Simulation summary

formula, symmetry, method, Δn, optical refractive index, experiment
Ag2S3, "Fdd2, No. 43", "HSE06, of the electrons alone, at long wavelengths", 0.447, 2.227, -
Rb2SnO2, "P2_12_12_1, No. 19", "HSEsol, of the electrons alone, at long wavelengths", 0.031, 1.867, -
Ga3AlO6, R-3, "r2SCANh, of the electrons alone, at long wavelengths", 0.025, 1.899, -
In2AlP3, "I-4m2, No. 119", "r2SCANh, of the electrons alone, at long wavelengths", 0.009, 2.880, -
potassium tetratitanate, "C2/m, No. 12", "HSE06, of the electrons alone, at long wavelengths", 0.247, 1.938, -
pyrochlore yttrium digermanate, -, "r2SCAN+U, of the electrons alone, at long wavelengths", 0.000, 2.020, Y2Ge2O7 (P41212): refractive index = 1.84
magnesium gallium oxide, "P4_122, No. 91", "r2SCAN, of the electrons alone, at long wavelengths", 0.001, 1.888, "MgGa2O4 (spinel, Fd-3m): refractive index = 1.869 (single crystal, at 800 nm, ellipsometry)"
spinel manganese gallium oxide, -, "HSE06, on the structure from r2SCAN, of the electrons alone, at long wavelengths", 0.000, 1.926, -
orthorhombic ZnSiN2, Pna21, "HSE06, of the electrons alone, at long wavelengths", 0.036, 2.147, "ZnSiN2 (Pna21): refractive index = 2.205 (film, at 676.4 nm, along c, TE max guided mode, assumed to be n_z)"
MgTiN2, "R-3m, No. 166", "r2SCAN, of the electrons alone, at long wavelengths", 0.795, 3.161, -
CdZn2Te3, "Cc, No. 9", "HSEsol, of the electrons alone, at long wavelengths", 0.011, 2.720, -
monoclinic zirconium oxide, -, "HSE06, of the electrons alone, at long wavelengths", 0.082, 2.125, "size of the birefringence = 0.07 (baddeleyite, greatest minus least index), refractive index = 2.2 (baddeleyite, at 589 nm)"